Calculations on La₄SnAs₂Te (P2/m, no. 10) with r2SCAN+rVV10 yield a barycentre of the filled part of the Te 5s band referenced to the Fermi energy of -11.51 eV, a number of 5p electrons per tellurium atom in filled states of 4.4 and a barycentre of the filled part of the Te 5p band referenced to the Fermi energy of -3.24 eV. Calculations on K₂RaU₂O₇ (I4/mmm, no. 139) with r2SCAN+U yield an average volume per atom of 17.9 Å³ per atom.